{"formula": "Sc5AsSe5(100) slab", "sg": "#12", "case": "11.4 Å film", "xc": "PBEsol", "surface energy [J/m2]": 1.3}
{"formula": "PdAl3", "sg": "Pnma", "case": "(100) surface, 10.1 Å film", "xc": "r2SCAN+D3(BJ)", "remark": "doubtful: the cells may differ in a second way, such as a distortion that only some of them made, so their differences needn't come from the stated change", "density of states within about 0.2 eV of the Fermi level [states/eV per atom]": 0.315}
{"formula": "Li2InGaSe4", "sg": "I-4", "xc": "LC-ωPBE", "calculated widest gap near the Fermi level [eV]": 7.698, "calculated gap between filled and empty levels [eV]": 7.698}
{"formula": "ordered Ba0.5Sr0.5CuSi(11-20) slab", "sg": "#164", "case": "8.2 Å film", "xc": "SG4", "remark": "doubtful: it includes the strain energy of another functional's geometry", "surface energy [J/m2]": 1.0}